DFT results

ωB97M-V/SMD//B3LYP-D4 predicts that the splitting of the SiHF-Si bond by OH⁻ at a (100)-type edge atom of a water-solvated ten-atom silicon cage with dangling bonds saturated by hydrogen (3 extra explicit H2O, [etchant] = 1 M, associative pathway) (remark: this method missed its lab check; in ωB97M-V/SMD it lies below a neighboring minimum, so is no barrier from that side) has a Gibbs energy of the first transition state relative to the separated reactants (Si-O forms and 2 H transfers, 25 °C) of 35.6 kJ/mol. HSE06 predicts that Pca2_1 Hf0.5Zr0.5O2:Ge with 6.25% Ge on the cation sublattice and 3.12% uncompensated O vacancies on the O sublattice (zero stress, one Hf15Zr15Ge2O62 special quasirandom structure (SQS)) (remark: not checked against measurements) has a lattice constant a of 5.277 Å, a lattice constant b of 5.037 Å and a lattice constant c of 5.102 Å. transition-state theory on rev-vdW-DF2//r²SCAN+rVV10 predicts that MoCl5 adsorbed on a full inhibitor layer of butylphosphonic acid (bound by BuPO3H2 → PC4H10O3* + ½ H2; 5.4 per nm²), less one molecule per cell, on bare W(110) slab (1.48 nm² supercell, gas pressure 10 Pa) (remark: not checked against measurements; the adsorbed precursor is ionized, so this holds only at about one per cell; the reference layer relaxed to a lower form; with estimated vibrations) has a log10 of the equilibrium fractional coverage by the intact molecule, ignoring reactions (400 °C) of 0.0. r²SCAN+rVV10 predicts that the reaction BH2* → BH* + H* (decomposition of an adsorbed fragment; the group's H moves to a surface C atom that is two bonds from its site) at two neighbouring atoms of a step's edge (C-BH2 and bare C) on 4H-SiC(0001) with single-bilayer steps and hydrogen passivation everywhere but the reaction site (2.62 nm² slab cell) (remark: this method missed its lab check on barriers) has an activation barrier of 0.89 eV. r2SCAN gives Ga2O3 (C2/m, monoclinic) (β-Ga2O3 structure, b < c < a, β = 104°, uniaxial compression along [010], all other stress components relaxed) (remark: past the first instability in r2SCAN) a distance between the Ga-O neighbours that the load stretches most (at 12% compressive strain) of 2.152 Å, a distance between the Ga-O neighbours that the load stretches most (at 14% compressive strain) of 2.170 Å, a distance between the Ga-O neighbours that the load stretches most (at 16% compressive strain) of 2.201 Å, a distance between the Ga-O neighbours that the load stretches most (at 18% compressive strain) of 2.231 Å, a distance between the Ga-O neighbours that the load stretches most (at 20% compressive strain) of 2.265 Å and a distance between the Ga-O neighbours that the load stretches most (at 22% compressive strain) of 2.285 Å. ωB97X-D3(BJ) predicts that gaseous RuF2(CO)4⁻ (doublet, in loosely held pieces, anion of: tetracarbonyldifluororuthenium) has a zero-point energy of 0.928 eV. r2SCAN predicts that a copper–hydrogen defect pair (Cu_Zn–H_i) in zincite (ZnO) (charge 0, Cs symmetry, local vibrational mode: the 3rd highest of 4, a bend or wag of H across its bond to O) has an isotope shift of the harmonic wavenumber (¹⁸O in place of ¹⁶O at an O 0.99 Å from the defect's H) of -3.3 cm-1. r²SCAN+rVV10 gives the AbA–BcB–AbA–BaB stacking configuration of 4-layer MoS2 (site order: bottom to top, uppercase = anion) (remark: not checked against measurements) a mean electrostatic potential at layer 2's atoms minus layer 1's (from the bottom) of -45.9 mV, an electron transfer upward from layer 1 to layer 2 of 1.70 ×10¹² cm⁻², a mean electrostatic potential at layer 3's atoms minus layer 2's (from the bottom) of 54.1 mV, an electron transfer upward from layer 2 to layer 3 of -1.78 ×10¹² cm⁻², a mean electrostatic potential at layer 4's atoms minus layer 3's (from the bottom) of -7.6 mV and an electron transfer upward from layer 3 to layer 4 of 0.10 ×10¹² cm⁻². r2SCAN gives an O atom (neighbours Zn at 2.04 Å (which has 4 O), In at 2.16 Å (5 O), In at 2.25 Å (5 O), In at 2.27 Å (6 O); 2.88 Å from the defect) at an O vacancy (charge 0; the missing O was bonded to 2 In and 2 Ga; nearest metals Ga at 1.5 Å, Ga at 1.9 Å, In at 2.4 Å, In at 2.5 Å and Zn at 3.5 Å) in amorphous In-Ga-Zn oxide (In:Ga:Zn = 4:2:3) (remark: not checked against measurements; a learned potential made the glass; it may ionize in a larger cell; with the core hole its sign may differ) an initial-state O 1s binding-energy shift (relative to its element's mean in the defect-free film) of 0.18 eV and an initial-state O 1s binding-energy shift (relative to the same atom without the defect) of 0.26 eV. r²SCAN+rVV10//rev-vdW-DF2 gives CH3C(CH)CHC(C)CH2 adsorbed on Ru(10-15) (remark: the same calculation in rev-vdW-DF2 missed its lab check) a formation energy (against CH4(g) and H2(g)) of 5.20 eV. r²SCAN+rVV10//rev-vdW-DF2 predicts that CHNH(a) → HCN(a) + H(a) on IrAl(110)-Al/Ir (remark: the same calculation in rev-vdW-DF2 missed its lab check) has an activation barrier from the adsorbed reactant of 1.55 eV. transition-state theory on r²SCAN+rVV10 gives the reaction O-MoOCl3* + H2O → O-MoCl3(OH)2* (addition across a double bond; following O-H* + MoOCl4 → O-MoOCl3* + HCl; the grafted Mo is bonded to one O of the surface) on α-cristobalite SiO2(101) with 4.9 single silanols per nm² (1.63 nm² cell) (remark: not checked against measurements; a higher saddle may lie on the way) a log10 of the rate constant of crossing the barrier in s⁻¹ (from the adsorbed state, 400 °C) of 0.8. harmonic transition-state theory on optB88-vdW//rev-vdW-DF2 gives HN(CH3)2* -> N(CH3)2* + H* on δ-Ni2Si(100) with Ni termination, in the b < a < c setting (remark: the same calculation in rev-vdW-DF2 missed its lab check on barriers) a log10 of the forward rate constant in s⁻¹ (200 °C) of -1.8, a log10 of the forward rate constant in s⁻¹ (300 °C) of 0.7, a log10 of the forward rate constant in s⁻¹ (400 °C) of 2.5, a log10 of the backward rate constant in s⁻¹ (300 °C, per site at unit coverages) of 3.3 and a log10 of the reaction probability per collision from the gas (300 °C) of -3.1. harmonic transition-state theory on optB88-vdW//rev-vdW-DF2 gives the reaction SiHBr3* → SiHBr2* + Br* on Si-terminated TiSi(210) (axes b < c < a) (remark: the same calculation in rev-vdW-DF2 missed its lab check on barriers; it probably has a faster way to split) a log10 of the forward rate constant in s⁻¹ (200 °C) of 11.3, a log10 of the forward rate constant in s⁻¹ (300 °C) of 11.5, a log10 of the forward rate constant in s⁻¹ (400 °C) of 11.6, a log10 of the backward rate constant in s⁻¹ (300 °C, per site at unit coverages) of 4.2 and a log10 of the reaction probability per collision from the gas (300 °C) of 0.0. HSE06 predicts that fluorine substituting for oxygen in amorphous InGaZnO4 generated with a cooling rate of 3 K/ps (first shell of the O site before the defect is introduced: Ga at 1.82 Å, Zn at 1.91 Å, In at 2.07 Å) (remark: a learned potential made the glass; not checked against measurements; one site in one model) has a reaction energy of filling the O vacancy (negative if favourable) (from ½F2, charge 0 when empty and +1 when filled, Fermi level at the conduction band minimum) of -3.90 eV and a reaction energy of filling the O vacancy (negative if favourable) (from ½F2, charge +2 when empty and +1 when filled, Fermi level at the conduction band minimum) of -5.55 eV. PBEsol predicts that Zr on Mo's site at the ⟨100⟩ edge dislocation in Mo (Im-3m) (Burgers vector ⟨100⟩, line along ⟨011⟩, glide plane (011), one defect per 8.9 Å of line) (remark: the same calculation in r2SCAN missed its lab check in other metals) has a binding energy to the dislocation (positive if they attract) of 1.19 eV. PBE0-D3(BJ)//ωB97X-D3(BJ) predicts that the gas-phase dissociative electron attachment e⁻ + VCl3(SMe) → VCl2(SMe) + Cl⁻ (remark: not checked against measurements) has a thermochemical threshold energy at 0 K of -0.22 eV. r2SCAN predicts that a Ga atom (bonded to 4 O; to 5 O without the defect; 3.67 Å from the defect) at interstitial H (charge +1; as a hydroxyl; nearest metals Ga at 2.4 Å, Ga at 2.5 Å, Zn at 2.8 Å, Zn at 2.9 Å and Zn at 3.3 Å) in amorphous Ga-Zn oxide (Ga:Zn = 2:1) (remark: not checked against measurements; a learned potential made the glass; includes a lasting rearrangement of the glass; without the cell's charged background, about 0.2 eV higher per unit of positive charge; with the core hole its sign may differ) has an initial-state Ga 1s binding-energy shift (relative to its element's mean in the defect-free film) of -0.09 eV and an initial-state Ga 1s binding-energy shift (relative to the same atom without the defect) of 0.34 eV. rev-vdW-DF2 predicts that the reaction Ni(dmap)2* + O* → Ni(CH3N(CH3)CH2C(CH3)O)(dmap)* + OH* on Ni(111) (dmap: 1-dimethylamino-2-propoxide) has a C-H distance in the transition state (breaking bond) of 1.57 Å, a H-O distance in the transition state (forming bond) of 1.11 Å, a magnitude of the transition state's imaginary frequency (rigid slab) of 907 cm-1, a net Bader charge on the adsorbate in the transition state of -0.79 e and a zero-point correction to the forward barrier of -0.19 eV. harmonic transition-state theory on rev-vdW-DF2 predicts that the reaction Ir(CH2CHCH)(CO)3* → Ir(CO)3* + CH2CHCH* on Si-terminated IrSi(011) (axes b < a < c) (remark: this method missed its lab check on barriers; a lower path, on which other bonds change too, may exist) has a log10 of the forward rate constant in s⁻¹ (200 °C) of 4.0, a log10 of the forward rate constant in s⁻¹ (300 °C) of 5.3, a log10 of the forward rate constant in s⁻¹ (400 °C) of 6.3 and a log10 of the backward rate constant in s⁻¹ (300 °C, per site at unit coverages) of -4.6. HSE06 predicts that O-deficient site (V_O) with added H close to the a-HfO2/a-In3GaZn2O8 interface (depth in a-In3GaZn2O8 = 1.2 Å, relative to interface 1) (remark: one site in one model; the passivant doesn't stay bonded at the defect) has a net spin moment (charge state +1) of 0.00 μB, a length of the H atom's shortest bond, to O (charge state +1) of 0.995 Å and an intrinsic atomic orbital (IAO) charge of the H atom (charge state +1) of 0.36 e. rev-vdW-DF2 predicts that Si-covered Rh(111) surface (atomic Si adlayer) (simulation cell of 1.01 nm² in the surface plane) has a work function (13.9 per nm²) of 4.93 eV, a mean Bader charge per adsorbate (13.9 per nm²) of 0.42 e, a work function (15.9 per nm²) of 5.14 eV and a mean Bader charge per adsorbate (15.9 per nm²) of 0.39 e. HSE06-D3(BJ)//r²SCAN+rVV10 gives the reaction Ga* + 3 F* + 3 Hhfac(g) → Ga vacancy + Ga(hfac)3(g) + 3 HF(g) at a top Ga atom (originally bonded to 5 F) on GaF3(01-12) at its fivefold site (lateral cell area of 2.01 nm²) (remark: r2SCAN+rVV10 missed its lab check on which materials etch) an overall reaction energy per atom removed of 2.81 eV. HSE06 gives a tin–vacancy defect pair (Sn_Si–V_Si) in c-Si (charge +1, spin 1/2, about C2h symmetry, nucleus: Si with 4 Si at 2.35 to 2.36 Å, 3.89 Å from the atom with the most spin, mean of 4 alike) (remark: sensitive to the k-mesh; the isotropic part lacks core polarization) a principal ²⁹Si hyperfine value (smallest in size) of -5.33 MHz, a principal ²⁹Si hyperfine value (middle in size) of -5.67 MHz and a principal ²⁹Si hyperfine value (largest in size) of -14.4 MHz.